{"formula": "Cs2SnS2O8", "sg": "No. 166", "xc": "MACE-MPA-0 (machine-learned potential)", "cell volume per atom [Å^3/atom]": 17.5}
{"formula": "Y10CuAu", "sg": "No. 139", "xc": "HSE06", "theoretical bandgap [eV]": 0.00}